Within DFT (r2SCAN), B4C (Cm) is found to have a B a-axis RMS displacement at 298 K of 0.056 angstrom, an rms vibrational amplitude of B in the b direction at 298 K of 0.056 angstrom, an rms thermal displacement of B atoms parallel to c at 298 K of 0.057 angstrom, a C a-axis RMS displacement at 298 K of 0.054 angstrom, an rms vibrational amplitude of C in the b direction at 298 K of 0.054 angstrom and an rms thermal displacement of C atoms parallel to c at 298 K of 0.052 angstrom. Within DFT (r2SCAN), Mg2HgS3 (Fdd2) is found to have a Mg a-axis RMS displacement at 298 K of 0.126 angstrom, an rms vibrational amplitude of Mg in the b direction at 298 K of 0.118 angstrom, an rms thermal displacement of Mg atoms parallel to c at 298 K of 0.122 angstrom, a Hg a-axis RMS displacement at 298 K of 0.159 angstrom, an rms vibrational amplitude of Hg in the b direction at 298 K of 0.154 angstrom and an rms thermal displacement of Hg atoms parallel to c at 298 K of 0.160 angstrom. BaSiTeO6 (P312) was studied in DFT (r2SCAN), where its rms thermal displacement of O atoms parallel to c at 298 K equals 0.087 angstrom and its u_rms,⊥c(O, 298 K) equals 0.079 angstrom. Within r2SCAN+U, Mg2MnHfO6 (R3) is found to have an rms thermal displacement of Mg atoms parallel to c at 298 K of 0.074 angstrom, a u_rms,⊥c(Mg, 298 K) of 0.067 angstrom, an rms thermal displacement of Mn atoms parallel to c at 298 K of 0.052 angstrom, a u_rms,⊥c(Mn, 298 K) of 0.050 angstrom, an rms thermal displacement of Hf atoms parallel to c at 298 K of 0.055 angstrom and a u_rms,⊥c(Hf, 298 K) of 0.055 angstrom. Within r2SCAN+rVV10, CsNdHgSe3 (Cmcm) is found to have a Hg a-axis RMS displacement at 298 K of 0.144 angstrom, an rms vibrational amplitude of Hg in the b direction at 298 K of 0.166 angstrom, an rms thermal displacement of Hg atoms parallel to c at 298 K of 0.112 angstrom, a Se a-axis RMS displacement at 298 K of 0.110 angstrom, an rms vibrational amplitude of Se in the b direction at 298 K of 0.121 angstrom and an rms thermal displacement of Se atoms parallel to c at 298 K of 0.111 angstrom. Within DFT (r2SCAN), Cr2NiB2 (Immm) is found to have a Cr a-axis RMS displacement at 298 K of 0.054 angstrom, an rms vibrational amplitude of Cr in the b direction at 298 K of 0.056 angstrom, an rms thermal displacement of Cr atoms parallel to c at 298 K of 0.052 angstrom, a Ni a-axis RMS displacement at 298 K of 0.063 angstrom, an rms vibrational amplitude of Ni in the b direction at 298 K of 0.052 angstrom and an rms thermal displacement of Ni atoms parallel to c at 298 K of 0.056 angstrom. Within DFT (r2SCAN), orthorhombic SrRuO3 is found to have a Sr a-axis RMS displacement at 298 K of 0.083 angstrom, an rms vibrational amplitude of Sr in the b direction at 298 K of 0.079 angstrom, an rms thermal displacement of Sr atoms parallel to c at 298 K of 0.080 angstrom, a Ru a-axis RMS displacement at 298 K of 0.051 angstrom, an rms vibrational amplitude of Ru in the b direction at 298 K of 0.051 angstrom and an rms thermal displacement of Ru atoms parallel to c at 298 K of 0.051 angstrom. Rb3Sn2(SO4)2Cl3 (C2/m) was studied in DFT (r2SCAN), where its Rb a-axis RMS displacement at 298 K equals 0.165 angstrom, its rms vibrational amplitude of Rb in the b direction at 298 K equals 0.171 angstrom, its rms thermal displacement of Rb atoms parallel to c at 298 K equals 0.151 angstrom, its Sn a-axis RMS displacement at 298 K equals 0.145 angstrom, its rms vibrational amplitude of Sn in the b direction at 298 K equals 0.148 angstrom and its rms thermal displacement of Sn atoms parallel to c at 298 K equals 0.156 angstrom. Li14P2O3N6 (P-3) was studied in DFT (r2SCAN), where its rms thermal displacement of N atoms parallel to c at 298 K equals 0.075 angstrom and its u_rms,⊥c(N, 298 K) equals 0.069 angstrom. Within DFT (r2SCAN), BaY2CuO5 (Pnma) is found to have a Cu a-axis RMS displacement at 298 K of 0.068 angstrom, an rms vibrational amplitude of Cu in the b direction at 298 K of 0.064 angstrom, an rms thermal displacement of Cu atoms parallel to c at 298 K of 0.071 angstrom, an O a-axis RMS displacement at 298 K of 0.081 angstrom, an rms vibrational amplitude of O in the b direction at 298 K of 0.082 angstrom and an rms thermal displacement of O atoms parallel to c at 298 K of 0.085 angstrom. Within r2SCAN+U, Mg7FeSi4O16 (P-1) is found to have a Si a-axis RMS displacement at 298 K of 0.052 angstrom, an rms vibrational amplitude of Si in the b direction at 298 K of 0.062 angstrom, an rms thermal displacement of Si atoms parallel to c at 298 K of 0.063 angstrom, an O a-axis RMS displacement at 298 K of 0.067 angstrom, an rms vibrational amplitude of O in the b direction at 298 K of 0.073 angstrom and an rms thermal displacement of O atoms parallel to c at 298 K of 0.075 angstrom. Within DFT (r2SCAN), Sr2Ga2O5 (Pbca) is found to have a Sr a-axis RMS displacement at 298 K of 0.080 angstrom, an rms vibrational amplitude of Sr in the b direction at 298 K of 0.099 angstrom, an rms thermal displacement of Sr atoms parallel to c at 298 K of 0.080 angstrom, a Ga a-axis RMS displacement at 298 K of 0.077 angstrom, an rms vibrational amplitude of Ga in the b direction at 298 K of 0.070 angstrom and an rms thermal displacement of Ga atoms parallel to c at 298 K of 0.074 angstrom. Within r2SCAN+rVV10, Rb2MnCrS4 (Fddd) is found to have a Rb a-axis RMS displacement at 298 K of 0.179 angstrom, an rms vibrational amplitude of Rb in the b direction at 298 K of 0.164 angstrom, an rms thermal displacement of Rb atoms parallel to c at 298 K of 0.151 angstrom, a Mn a-axis RMS displacement at 298 K of 0.101 angstrom, an rms vibrational amplitude of Mn in the b direction at 298 K of 0.139 angstrom and an rms thermal displacement of Mn atoms parallel to c at 298 K of 0.163 angstrom. double perovskite La2MgRhO6 was studied in DFT (r2SCAN), where its La a-axis RMS displacement at 298 K equals 0.074 angstrom, its rms vibrational amplitude of La in the b direction at 298 K equals 0.075 angstrom, its rms thermal displacement of La atoms parallel to c at 298 K equals 0.072 angstrom, its Mg a-axis RMS displacement at 298 K equals 0.068 angstrom, its rms vibrational amplitude of Mg in the b direction at 298 K equals 0.068 angstrom and its rms thermal displacement of Mg atoms parallel to c at 298 K equals 0.066 angstrom. CuSc2B4O10 (P21/c) was studied in DFT (r2SCAN), where its B a-axis RMS displacement at 298 K equals 0.058 angstrom, its rms vibrational amplitude of B in the b direction at 298 K equals 0.062 angstrom, its rms thermal displacement of B atoms parallel to c at 298 K equals 0.057 angstrom, its O a-axis RMS displacement at 298 K equals 0.062 angstrom, its rms vibrational amplitude of O in the b direction at 298 K equals 0.070 angstrom and its rms thermal displacement of O atoms parallel to c at 298 K equals 0.063 angstrom. ThRu2Si2 (I4/mmm) was studied in DFT (r2SCAN), where its rms thermal displacement of Th atoms parallel to c at 298 K equals 0.074 angstrom, its u_rms,⊥c(Th, 298 K) equals 0.070 angstrom, its rms thermal displacement of Ru atoms parallel to c at 298 K equals 0.068 angstrom, its u_rms,⊥c(Ru, 298 K) equals 0.053 angstrom, its rms thermal displacement of Si atoms parallel to c at 298 K equals 0.070 angstrom and its u_rms,⊥c(Si, 298 K) equals 0.064 angstrom. Within DFT (r2SCAN), Li3RhH4 (Cmcm) is found to have a Li a-axis RMS displacement at 298 K of 0.125 angstrom, an rms vibrational amplitude of Li in the b direction at 298 K of 0.152 angstrom, an rms thermal displacement of Li atoms parallel to c at 298 K of 0.149 angstrom, a Rh a-axis RMS displacement at 298 K of 0.098 angstrom, an rms vibrational amplitude of Rh in the b direction at 298 K of 0.088 angstrom and an rms thermal displacement of Rh atoms parallel to c at 298 K of 0.092 angstrom. Sr2CrO3Br (P4/nmm) was studied in r2SCAN+U+rVV10, where its rms thermal displacement of Sr atoms parallel to c at 298 K equals 0.083 angstrom, its u_rms,⊥c(Sr, 298 K) equals 0.079 angstrom, its rms thermal displacement of Cr atoms parallel to c at 298 K equals 0.077 angstrom, its u_rms,⊥c(Cr, 298 K) equals 0.057 angstrom, its rms thermal displacement of O atoms parallel to c at 298 K equals 0.093 angstrom and its u_rms,⊥c(O, 298 K) equals 0.086 angstrom. CrSbS4 (C2/m) was studied in r2SCAN+rVV10, where its S a-axis RMS displacement at 298 K equals 0.098 angstrom, its rms vibrational amplitude of S in the b direction at 298 K equals 0.086 angstrom and its rms thermal displacement of S atoms parallel to c at 298 K equals 0.087 angstrom. Ba3SmInS6 (R-3c) was studied in r2SCAN+rVV10, where its rms thermal displacement of Ba atoms parallel to c at 298 K equals 0.099 angstrom, its u_rms,⊥c(Ba, 298 K) equals 0.098 angstrom, its rms thermal displacement of Sm atoms parallel to c at 298 K equals 0.078 angstrom, its u_rms,⊥c(Sm, 298 K) equals 0.091 angstrom, its rms thermal displacement of In atoms parallel to c at 298 K equals 0.079 angstrom and its u_rms,⊥c(In, 298 K) equals 0.092 angstrom. LiCuO2 (C2/m) was studied in DFT (r2SCAN), where its O a-axis RMS displacement at 298 K equals 0.108 angstrom, its rms vibrational amplitude of O in the b direction at 298 K equals 0.071 angstrom and its rms thermal displacement of O atoms parallel to c at 298 K equals 0.080 angstrom. Within DFT (r2SCAN), U2RhC2 (I4/mmm) is found to have an rms thermal displacement of U atoms parallel to c at 298 K of 0.062 angstrom, a u_rms,⊥c(U, 298 K) of 0.066 angstrom, an rms thermal displacement of Rh atoms parallel to c at 298 K of 0.066 angstrom, a u_rms,⊥c(Rh, 298 K) of 0.099 angstrom, an rms thermal displacement of C atoms parallel to c at 298 K of 0.074 angstrom and a u_rms,⊥c(C, 298 K) of 0.089 angstrom. Within r2SCAN+rVV10, CH3KO4S (P21/c) is found to have a S a-axis RMS displacement at 298 K of 0.137 angstrom, an rms vibrational amplitude of S in the b direction at 298 K of 0.113 angstrom and an rms thermal displacement of S atoms parallel to c at 298 K of 0.124 angstrom. Within DFT (r2SCAN), NaGe2N3 (Cmc21) is found to have a N a-axis RMS displacement at 298 K of 0.074 angstrom, an rms vibrational amplitude of N in the b direction at 298 K of 0.072 angstrom and an rms thermal displacement of N atoms parallel to c at 298 K of 0.075 angstrom. Within r2SCAN+rVV10, Cs3RbK2Bi2 (P3m1) is found to have an rms thermal displacement of Cs atoms parallel to c at 298 K of 0.178 angstrom, a u_rms,⊥c(Cs, 298 K) of 0.215 angstrom, an rms thermal displacement of Rb atoms parallel to c at 298 K of 0.191 angstrom, a u_rms,⊥c(Rb, 298 K) of 0.233 angstrom, an rms thermal displacement of K atoms parallel to c at 298 K of 0.300 angstrom and a u_rms,⊥c(K, 298 K) of 0.175 angstrom. Within r2SCAN+U, NiMnO2(OH) (Cmc21) is found to have an O a-axis RMS displacement at 298 K of 0.069 angstrom, an rms vibrational amplitude of O in the b direction at 298 K of 0.070 angstrom, an rms thermal displacement of O atoms parallel to c at 298 K of 0.084 angstrom, a H a-axis RMS displacement at 298 K of 0.137 angstrom, an rms vibrational amplitude of H in the b direction at 298 K of 0.106 angstrom and an rms thermal displacement of H atoms parallel to c at 298 K of 0.136 angstrom. Sr3AlP3 (Pnma) was studied in r2SCAN+rVV10, where its Sr a-axis RMS displacement at 298 K equals 0.102 angstrom, its rms vibrational amplitude of Sr in the b direction at 298 K equals 0.095 angstrom, its rms thermal displacement of Sr atoms parallel to c at 298 K equals 0.101 angstrom, its Al a-axis RMS displacement at 298 K equals 0.092 angstrom, its rms vibrational amplitude of Al in the b direction at 298 K equals 0.091 angstrom and its rms thermal displacement of Al atoms parallel to c at 298 K equals 0.087 angstrom. Within DFT (r2SCAN), ordered Rb0.5Li0.5F (C2/c) is found to have a Rb a-axis RMS displacement at 298 K of 0.139 angstrom, an rms vibrational amplitude of Rb in the b direction at 298 K of 0.139 angstrom, an rms thermal displacement of Rb atoms parallel to c at 298 K of 0.131 angstrom, a Li a-axis RMS displacement at 298 K of 0.123 angstrom, an rms vibrational amplitude of Li in the b direction at 298 K of 0.132 angstrom and an rms thermal displacement of Li atoms parallel to c at 298 K of 0.118 angstrom. MnAl6 (Cmcm) was studied in DFT (r2SCAN), where its Mn a-axis RMS displacement at 298 K equals 0.063 angstrom, its rms vibrational amplitude of Mn in the b direction at 298 K equals 0.060 angstrom, its rms thermal displacement of Mn atoms parallel to c at 298 K equals 0.063 angstrom, its Al a-axis RMS displacement at 298 K equals 0.081 angstrom, its rms vibrational amplitude of Al in the b direction at 298 K equals 0.098 angstrom and its rms thermal displacement of Al atoms parallel to c at 298 K equals 0.101 angstrom. Within DFT (r2SCAN), La3AlCrS7 (P21) is found to have a Cr a-axis RMS displacement at 298 K of 0.101 angstrom, an rms vibrational amplitude of Cr in the b direction at 298 K of 0.102 angstrom, an rms thermal displacement of Cr atoms parallel to c at 298 K of 0.094 angstrom, a S a-axis RMS displacement at 298 K of 0.095 angstrom, an rms vibrational amplitude of S in the b direction at 298 K of 0.103 angstrom and an rms thermal displacement of S atoms parallel to c at 298 K of 0.094 angstrom. SrNb2O6 (C2/m) was studied in DFT (r2SCAN), where its Sr a-axis RMS displacement at 298 K equals 0.122 angstrom, its rms vibrational amplitude of Sr in the b direction at 298 K equals 0.080 angstrom, its rms thermal displacement of Sr atoms parallel to c at 298 K equals 0.086 angstrom, its Nb a-axis RMS displacement at 298 K equals 0.068 angstrom, its rms vibrational amplitude of Nb in the b direction at 298 K equals 0.061 angstrom and its rms thermal displacement of Nb atoms parallel to c at 298 K equals 0.072 angstrom. Within r2SCAN+rVV10, RbGaS2 (C2/c) is found to have a Rb a-axis RMS displacement at 298 K of 0.154 angstrom, an rms vibrational amplitude of Rb in the b direction at 298 K of 0.154 angstrom, an rms thermal displacement of Rb atoms parallel to c at 298 K of 0.129 angstrom, a Ga a-axis RMS displacement at 298 K of 0.102 angstrom, an rms vibrational amplitude of Ga in the b direction at 298 K of 0.102 angstrom and an rms thermal displacement of Ga atoms parallel to c at 298 K of 0.108 angstrom.